First-principles data

compound	symmetry	method	elastic constant C13 [GPa]	elastic constant C33 [GPa]	elastic constant C44 [GPa]	Poisson's ratio (Hill average)	longitudinal speed of sound in a polycrystal [km/s]	transverse speed of sound in a polycrystal [km/s]
ZnReNb2	P4/mmm	BLYP	152.2	149.9	73.02	0.371	4.564	2.069